Calculated properties

tetragonal Sn$_2$InAgBa (space group #119); r2SCAN; interband ε2 (3 eV) 15; interband ε2 (5 eV) 5.3
tetragonal Mn$_2$CrV (space group #123); r2SCAN; interband ε2 (3 eV) 16; interband ε2 (5 eV) 10
TaNb6Pd (space group I4/mmm); r2SCAN; interband ε2 (0.5 eV) 138; interband ε2 (0.75 eV) 113; interband ε2 (1 eV) 77; interband ε2 (1.25 eV) 57; interband ε2 (1.5 eV) 42; interband ε2 (2 eV) 28
LaMg14Al (space group Amm2); r2SCAN; interband ε2 (0.5 eV) 148; interband ε2 (0.75 eV) 98; interband ε2 (1 eV) 78; interband ε2 (1.25 eV) 54; interband ε2 (1.5 eV) 34; interband ε2 (2 eV) 16
Dy2RuB6 (space group Pbam); r2SCAN; interband ε2 (0.5 eV) 13; interband ε2 (0.75 eV) 8.1; interband ε2 (1 eV) 12; interband ε2 (1.25 eV) 14; interband ε2 (1.5 eV) 16; interband ε2 (2 eV) 17
rhombohedral AgPd$_2$IrSc$_4$ (space group #166); r2SCAN; interband ε2 (3 eV) 5.4; interband ε2 (5 eV) 11
NdMgGa (space group P-62m); r2SCAN; interband ε2 (3 eV) 12; interband ε2 (5 eV) 6.8
tetragonal Co$_2$ScAs$_2$ (space group #129); r2SCAN; interband ε2 (3 eV) 14; interband ε2 (5 eV) 10
TiIr4Zn2Sn (space group P4/mmm); r2SCAN; interband ε2 (0.5 eV) 74; interband ε2 (0.75 eV) 22; interband ε2 (1 eV) 15; interband ε2 (1.25 eV) 15; interband ε2 (1.5 eV) 16; interband ε2 (2 eV) 24
tetragonal Mg$_4$LaSi$_2$ (space group #136); r2SCAN; interband ε2 (0.5 eV) 46; interband ε2 (0.75 eV) 36; interband ε2 (1 eV) 32; interband ε2 (1.25 eV) 26; interband ε2 (1.5 eV) 20; interband ε2 (2 eV) 21
tetragonal ordered Ta$_{0.5}$Nb$_{2.5}$Sn (space group #115); r2SCAN; interband ε2 (3 eV) 20; interband ε2 (5 eV) 9.6
monoclinic MoWY$_2$C$_3$ (space group #8); r2SCAN; interband ε2 (3 eV) 12; interband ε2 (5 eV) 8.7
monoclinic GaY$_4$AsSe$_2$ (space group #10); r2SCAN; interband ε2 (0.5 eV) 22; interband ε2 (0.75 eV) 26; interband ε2 (1 eV) 19; interband ε2 (1.25 eV) 14; interband ε2 (1.5 eV) 11; interband ε2 (2 eV) 8.2
monoclinic Cu$_2$Pd$_8$Te (space group #12); r2SCAN; interband ε2 (0.5 eV) 102; interband ε2 (0.75 eV) 66; interband ε2 (1 eV) 46; interband ε2 (1.25 eV) 35; interband ε2 (1.5 eV) 30; interband ε2 (2 eV) 21
orthorhombic SrGe (space group #63); r2SCAN; interband ε2 (3 eV) 12; interband ε2 (5 eV) 6.3
BaPd5Ge2 (space group Immm); r2SCAN; interband ε2 (3 eV) 9.7; interband ε2 (5 eV) 4.7